{"compound": "CaSrZr2O6", "space_group": "Amm2", "method": "DFT (PBEsol)", "remark": "doubtful", "reciprocal of the direction-averaged inverse hole effective mass [m_0]": 1.650}
{"compound": "alpha-gallium oxide(0001) surface", "space_group": "R-3c, rhombohedral", "system": "d_slab = 6.7 Å", "method": "DFT (r2SCAN)", "E_vac − E_CBM [eV]": 3.6, "measured": "Ga2O3 (C2/m): electron affinity 4 eV"}